Simulation summary

1. interstitial Ni atom in a-SiO$_{2}$ with an OH:Si ratio of 1:6, q = -1, ensemble mean over amorphous models, lowest-energy site in each: r²SCAN (remark: the glass is a bond-switching model) QTAIM charge of Ni 0.54 e, net magnetic moment (spin) 1 μ_B
2. NNb [P-6m2], Ni diffusing by the vacancy mechanism, substitutional on the N site, paired with V_N: r²SCAN net atomic charge of Ni from Bader analysis, lowest-energy state -1.07 e, magnetic moment of the nickel atom in the minimum-energy configuration 0 μ_B, defect relaxation volume in the ground state 9.1 Å3, nearest nickel-niobium separation in the lowest-energy state 2.24 Å, nearest nickel-nitrogen separation in the lowest-energy state 2.76 Å
3. an extra Ni atom in amorphous Y2O3, charge +3, mean over cells' lowest sites: r²SCAN (remark: a learned potential made the glass) QTAIM charge of Ni 1.25 e, net magnetic moment (spin) 1 μ_B
4. Ti2CN [I41/amd], Ni on Ti's site, an ordered alloy: r²SCAN q$_{Bader}$(Ni) 0.93 e, magnetic moment on the Ni atom 1.33 μ_B, V$_{rel}$ -0.7 Å3, shortest Ni-C interatomic distance 2.09 Å, shortest Ni-N interatomic distance 2.19 Å
5. SiTi [Pnma], Ni diffusing by the vacancy mechanism, on the Ti site, paired with a V_Ti, axes b < c < a: r²SCAN net Bader charge of the Ni atom in the transition state -0.10 e, transition-state nickel magnetic moment 0 μ_B, defect relaxation volume in the saddle-point configuration -0.3 Å3, nearest nickel-silicon distance at the transition state 2.45 Å, nearest nickel-titanium distance at the transition state 3.19 Å
6. pristine NiSi(010) in the Pnma setting with b as the smallest lattice parameter, surface Ni atom (bonded to 4 Si, and to 2 C of the adsorbate; 0.2 Å above the adsorbate-free surface's top heavy atom) beside adsorbed MgCp2 (with a ligand detached from its metal), coverage 0.89 × 10¹⁴ cm⁻²: r2SCAN on r2SCAN+rVV10 geometries (remark: the thin slab distorts; the surface is metastable, as it has a lower form; partly dissociated, with a bond stretched by over 18%; at best metastable, as a reacted form is lower) Bader atomic charge q(Ni) in the electronic ground state -0.37 e, Bader charge on Ni in the core-hole state, including the charge of the hole -0.01 e
7. Os [P6$_{3}$/mmc], Ni diffusing by the vacancy mechanism, substitutional on the Os site, paired with V_Os: r²SCAN net atomic charge of Ni from Bader analysis, lowest-energy state 0.13 e, magnetic moment of the nickel atom in the minimum-energy configuration 0 μ_B, defect relaxation volume in the ground state -6.6 Å3, nearest nickel-osmium separation in the lowest-energy state 2.66 Å
8. added Ni atom in a-La$_{2}$Si$_{2}$O$_{7}$, q = -1, ensemble mean over amorphous models, lowest-energy site in each: r²SCAN (remark: a learned potential made the glass) QTAIM charge of Ni 0.21 e, net magnetic moment (spin) 1 μ_B